First-principles data

crystal; symmetry; system; method; remark; result
VWFe2(110) slab; P4/mmm, #123; 3.9 Å slab; PBEsol+SOC; doubtful; calculated band gap 0.00 eV
Nb2PtPd9; P4/mmm; neutral Pt-on-Pd antisite (site 3 of 4), 24-atom cell; r²SCAN; -; DOS within ~0.4 eV of EF 0.469 states/eV per atom